DFT results

When an ordered monolayer of the alcohol C18H38O (R-OH → RO* + H*, R = octadecyl, H* on a surface anion) on uncoated wurtzite-phase ZnO (10-10) is calculated with optB88-vdW on rev-vdW-DF2 geometries (remark: not checked against measurements; a small difference, which magnifies errors; at one density or more, protons moved, so the layer isn't quite the equation's product), the reaction energy per added molecule (on going from 2.98 to 3.98 per nm², negative if favourable) is -3.7 eV and the reaction energy per added molecule (on going from 3.98 to 4.47 per nm², negative if favourable) is -3.8 eV. We ran BEEF-vdW on rev-vdW-DF2 geometries on an ordered monolayer of the phosphonic acid C6H6F9O3P (R-PO(OH)2 → RPO3H* + H*, R = 1H,1H,2H,2H-perfluorohexyl, H* on a surface anion) on clean rutile SnO2 (110) surface (remark: not checked against measurements; sensitive to the slab's thickness; a small difference, which magnifies errors; at one density or more, protons moved, so the layer isn't quite the equation's product) and found that its reaction energy per added molecule (on going from 1.86 to 2.33 per nm², negative if favourable) is -3.2 eV. When an ordered monolayer of the carboxylic acid C9H18O2 (R-COOH → RCOO* + ½ H2, R = octyl) on bare Ti(0001) surface is calculated with rev-vdW-DF2 (remark: not checked against measurements; r2SCAN+rVV10's magnetism here may be an artefact; a small difference, which magnifies errors; at one density or more, a carboxylate has bent over, and binds through its carbon too; at one density or more, without spin, though the layer may be magnetic), the reaction energy per added molecule (on going from 3.85 to 4.49 per nm², negative if favourable) is -5.4 eV and the reaction energy per added molecule (on going from 4.49 to 5.39 per nm², negative if favourable) is -3.2 eV. We ran r2SCAN+rVV10 on rev-vdW-DF2 geometries on an ordered monolayer of the amine C4H11N (R-NH2 → RNH2*, R = butyl) on clean hexagonal La2O3(0001) slab (remark: not checked against measurements; a small difference, which magnifies errors) and found that its reaction energy per added molecule (on going from 2.99 to 3.74 per nm², negative if favourable) is -1.1 eV and its reaction energy per added molecule (on going from 3.74 to 4.99 per nm², negative if favourable) is -0.3 eV. When an ordered monolayer of the sulfonic acid C18H38O3S (R-SO3H → RSO3* + ½ H2, R = octadecyl) on bare Rh(111) surface is calculated with optB88-vdW on rev-vdW-DF2 geometries (remark: not checked against measurements; a small difference, which magnifies errors), the reaction energy per added molecule (on going from 3.22 to 4.02 per nm², negative if favourable) is -3.7 eV and the reaction energy per added molecule (on going from 4.02 to 4.60 per nm², negative if favourable) is -3.6 eV. When an ordered monolayer of the silanetriol C10H7F17O3Si (O-H* + R-Si(OH)3 → O-Si(OH)2R* + H2O, R = 1H,1H,2H,2H-perfluorodecyl) on α-quartz SiO2(10-10) with 7.6 vicinal silanols per nm² is calculated with BEEF-vdW on rev-vdW-DF2 geometries (remark: not checked against measurements; the silanes aren't cross-linked; a small difference, which magnifies errors), the reaction energy per added molecule (on going from 2.55 to 3.82 per nm², negative if favourable) is -1.0 eV. We ran rev-vdW-DF2 on an ordered monolayer of the amine C12H27N (R-NH2 → RNH2*, R = dodecyl) on bare Al(111) surface (remark: not checked against measurements; a thicker slab binds a little more weakly; a small difference, which magnifies errors) and found that its reaction energy per added molecule (on going from 3.63 to 4.15 per nm², negative if favourable) is -0.8 eV and its reaction energy per added molecule (on going from 4.15 to 4.84 per nm², negative if favourable) is -1.3 eV. We ran r2SCAN+rVV10 on rev-vdW-DF2 geometries on an ordered monolayer of the alcohol C4H10O (R-OH → RO* + H*, R = butyl, H* on a surface anion) on bare tetragonal SrTiO3(001), SrO-ended (remark: not checked against measurements; a small difference, which magnifies errors) and found that its reaction energy per added molecule (on going from 3.30 to 4.95 per nm², negative if favourable) is -1.2 eV. We ran optB88-vdW on rev-vdW-DF2 geometries on an ordered monolayer of the alkyne C20H38 (Si-H* + R-C≡CH → Si-CH=CHR*, R = octadecyl) on H–Si(110) (one H on each surface Si) (remark: not checked against measurements; a small difference, which magnifies errors) and found that its reaction energy per added molecule (on going from 3.19 to 4.79 per nm², negative if favourable) is -4.0 eV. When an ordered monolayer of the carboxylic acid C13H10O2 (R-COOH → RCOO* + ½ H2, R = biphenyl-4-yl) on bare NiAl(110) surface is calculated with rev-vdW-DF2 (remark: not checked against measurements; a small difference, which magnifies errors), the reaction energy per added molecule (on going from 3.46 to 4.33 per nm², negative if favourable) is -2.7 eV. When an ordered monolayer of the amine C8H19N (R-NH2 → RNH2*, R = octyl) on clean rutile GeO2 (110) surface is calculated with optB88-vdW on rev-vdW-DF2 geometries (remark: not checked against measurements; sensitive to the slab's thickness; a small difference, which magnifies errors; at one density or more, not every molecule is bonded to the surface), the reaction energy per added molecule (on going from 3.74 to 4.20 per nm², negative if favourable) is -0.8 eV. We ran r2SCAN+rVV10 on rev-vdW-DF2 geometries on an ordered monolayer of the alkyne C6H10 (Ge-H* + R-C≡CH → Ge-CH=CHR*, R = butyl) on Ge(111), with one H on each top Ge atom (remark: not checked against measurements; a small difference, which magnifies errors) and found that its reaction energy per added molecule (on going from 3.61 to 4.81 per nm², negative if favourable) is -2.5 eV. When an ordered monolayer of the carboxylic acid C8H8O2 (R-COOH → RCOO* + ½ H2, R = benzyl) on bare Cu(111) surface is calculated with r2SCAN+rVV10 on rev-vdW-DF2 geometries (remark: not checked against measurements; a small difference, which magnifies errors), the reaction energy per added molecule (on going from 3.64 to 4.55 per nm², negative if favourable) is -1.4 eV and the reaction energy per added molecule (on going from 4.55 to 5.21 per nm², negative if favourable) is 1.3 eV. When an ordered monolayer of the phosphonic acid C11H23O3P (R-PO(OH)2 → RPO3H* + H*, R = undec-10-enyl, H* on a surface anion) on bare AlN(10-10) is calculated with BEEF-vdW on rev-vdW-DF2 geometries (remark: not checked against measurements; a small difference, which magnifies errors; at one density or more, protons moved, so the layer isn't quite the equation's product), the reaction energy per added molecule (on going from 2.59 to 3.24 per nm², negative if favourable) is -7.1 eV. When an ordered monolayer of the phosphonic acid C11H25O4P (R-PO(OH)2 → RPO3H* + H*, R = 11-hydroxyundecyl, H* on a surface anion) on bare GaN(10-10) is calculated with rev-vdW-DF2 (remark: not checked against measurements; a small difference, which magnifies errors; at one density or more, protons moved, so the layer isn't quite the equation's product), the reaction energy per added molecule (on going from 2.43 to 3.04 per nm², negative if favourable) is -6.6 eV and the reaction energy per added molecule (on going from 3.04 to 4.06 per nm², negative if favourable) is -2.7 eV. We ran optB88-vdW on rev-vdW-DF2 geometries on an ordered monolayer of the sulfonic acid C6H6O3S (R-SO3H → RSO3* + H*, R = phenyl, H* on a surface anion) on bare MgO(100) (remark: not checked against measurements; a small difference, which magnifies errors) and found that its reaction energy per added molecule (on going from 3.25 to 3.79 per nm², negative if favourable) is -3.1 eV and its reaction energy per added molecule (on going from 3.79 to 4.55 per nm², negative if favourable) is -1.4 eV. When an ordered monolayer of the carboxylic acid C13H10O2 (R-COOH → RCOO* + H*, R = biphenyl-4-yl, H* on a surface anion) on clean rutile TiO2 (110) surface is calculated with optB88-vdW on rev-vdW-DF2 geometries (remark: not checked against measurements; sensitive to the slab's thickness; a small difference, which magnifies errors; at one density or more, not every molecule is bonded to the surface; at one density or more, protons moved, so the layer isn't quite the equation's product), the reaction energy per added molecule (on going from 3.49 to 5.23 per nm², negative if favourable) is -2.2 eV. We ran optB88-vdW on rev-vdW-DF2 geometries on an ordered monolayer of the sulfonic acid C4H10O3S (R-SO3H → RSO3* + H*, R = butyl, H* on a surface anion) on α-Al2O3 (surface orientation (1-102), no adsorbates) (remark: not checked against measurements; a small difference, which magnifies errors) and found that its reaction energy per added molecule (on going from 2.74 to 4.11 per nm², negative if favourable) is -4.0 eV. We ran rev-vdW-DF2 on an ordered monolayer of the carboxylic acid C13H26O2 (R-COOH → RCOO* + ½ H2, R = dodecyl) on bare ZrN(100) surface (remark: not checked against measurements; a small difference, which magnifies errors) and found that its reaction energy per added molecule (on going from 3.18 to 3.82 per nm², negative if favourable) is -4.2 eV and its reaction energy per added molecule (on going from 3.82 to 4.77 per nm², negative if favourable) is -3.7 eV. When an ordered monolayer of the sulfonic acid C18H38O3S (R-SO3H → RSO3* + H*, R = octadecyl, H* on a surface anion) on bare β-Ga2O3(010) is calculated with rev-vdW-DF2 (remark: not checked against measurements; the uncoated surface has a lower, rebuilt form; a small difference, which magnifies errors), the reaction energy per added molecule (on going from 1.46 to 2.91 per nm², negative if favourable) is -3.9 eV and the reaction energy per added molecule (on going from 2.91 to 4.37 per nm², negative if favourable) is -3.8 eV. We ran rev-vdW-DF2 on an ordered monolayer of the thiol C18H38S (R-SH → RS* + ½ H2, R = octadecyl) on bare Re(0001) surface (remark: not checked against measurements; a small difference, which magnifies errors) and found that its reaction energy per added molecule (on going from 3.81 to 4.36 per nm², negative if favourable) is -3.6 eV and its reaction energy per added molecule (on going from 4.36 to 5.08 per nm², negative if favourable) is -1.7 eV. We ran optB88-vdW on rev-vdW-DF2 geometries on an ordered monolayer of the thiol C2H6S (R-SH → RS* + ½ H2, R = ethyl) on bare Ir(111) surface (remark: not checked against measurements; a thicker slab probably binds a little more strongly; a small difference, which magnifies errors) and found that its reaction energy per added molecule (on going from 3.93 to 4.49 per nm², negative if favourable) is -1.5 eV and its reaction energy per added molecule (on going from 4.49 to 5.24 per nm², negative if favourable) is -1.3 eV. When an ordered monolayer of the amine C4H11N (R-NH2 → RNH2*, R = butyl) on clean β-Mo2N(001) slab is calculated with r2SCAN+rVV10 on rev-vdW-DF2 geometries (remark: not checked against measurements; r2SCAN+rVV10's magnetism here may be an artefact; the uncoated surface has a lower, rebuilt form; a small difference, which magnifies errors), the reaction energy per added molecule (on going from 3.69 to 5.54 per nm², negative if favourable) is -1.2 eV. We ran optB88-vdW on rev-vdW-DF2 geometries on an ordered monolayer of the thiol C18H38S (R-SH → RS* + ½ H2, R = octadecyl) on bare (001) face of tetragonal W2N adopting the β-Mo2N structure (remark: not checked against measurements; the uncoated surface has a lower, rebuilt form; a small difference, which magnifies errors) and found that its reaction energy per added molecule (on going from 3.64 to 5.46 per nm², negative if favourable) is -4.1 eV.